Simulation summary

optB88-vdW run on TaNb2W3 [P4/mmm], (101) surface, 12.2 Å film finished: electronic DOS in a window of about ±0.2 eV centered on the Fermi energy = 0.880 states/eV per atom
HSE06+D3(BJ) run on Cr1 S6 V2 [No. 12] finished: electronic DOS in a window of about ±0.2 eV centered on the Fermi energy = 0.188 states/eV per atom, degree of spin polarisation around EF = 57.19 %, maximum spin magnetic moment on a single atom = 2.776 Bohr magnetons
HSE12s run on C4 V1 W1 Zr2 [No. 160] finished: electronic DOS in a window of about ±0.2 eV centered on the Fermi energy = 0.250 states/eV per atom
DFT (LDA) run on Co5 Ti1 [No. 65] finished: electronic DOS in a window of about ±0.2 eV centered on the Fermi energy = 1.118 states/eV per atom, degree of spin polarisation around EF = -40.92 %, maximum spin magnetic moment on a single atom = 1.260 Bohr magnetons
DFT (PBEsol) run on SrCa2Al, (110) film, about 8 Å thick (on the ordered crystal's own axes), with La for the outermost Ca finished: electronic DOS in a window of about ±0.2 eV centered on the Fermi energy = 1.288 states/eV per atom
MVS run on Al3 Cu1 Ru1 [No. 107], (1 1 0) surface, 8.8 Å film (remark: doubtful) finished: electronic DOS in a window of about ±0.2 eV centered on the Fermi energy = 0.344 states/eV per atom
DFT (LDA) run on S3 Se3 Ta1 W2 [No. 8] finished: electronic DOS in a window of about ±0.2 eV centered on the Fermi energy = 0.331 states/eV per atom
DFT (r2SCAN) run on AgAuSn [F-43m], (110) surface, 6.8 Å film finished: electronic DOS in a window of about ±0.2 eV centered on the Fermi energy = 0.432 states/eV per atom
DFT (PBEsol) run on Ge1 Ni1, slab model of the (10-10) surface, about 10 Å thick finished: electronic DOS in a window of about ±0.2 eV centered on the Fermi energy = 0.680 states/eV per atom
r2SCAN+SOC run on As1 Hf6 Sb2 [No. 189], (10-10) surface, 19.4 Å film (remark: doubtful: the cells may differ in a second way, such as a distortion that only some of them made, so their differences needn't come from the stated change) finished: electronic DOS in a window of about ±0.2 eV centered on the Fermi energy = 0.640 states/eV per atom
r2SCAN+SOC run on AgInSn [R3m] finished: electronic DOS in a window of about ±0.2 eV centered on the Fermi energy = 0.406 states/eV per atom, Fermi velocity averaged over the Fermi surface = 10.12 10⁵ m/s
mBEEF run on MgPtIn [F-43m], (110) surface, 8.9 Å film finished: electronic DOS in a window of about ±0.2 eV centered on the Fermi energy = 0.420 states/eV per atom
hybrid DFT (HSE06) run on Au4Cu [I4/mmm] finished: electronic DOS in a window of about ±0.2 eV centered on the Fermi energy = 0.251 states/eV per atom
HSEsol run on Au6Ag5In [Immm], (001) surface, 6.1 Å film finished: electronic DOS in a window of about ±0.2 eV centered on the Fermi energy = 0.292 states/eV per atom
optB88-vdW run on Ga1 Ni1 Rh2 Sc4 [No. 166], (10-10) surface, 6.5 Å film finished: electronic DOS in a window of about ±0.2 eV centered on the Fermi energy = 0.777 states/eV per atom
DFT (PBEsol) run on SrZnGa2 [Cmcm], (001) surface, 13.4 Å film finished: electronic DOS in a window of about ±0.2 eV centered on the Fermi energy = 0.461 states/eV per atom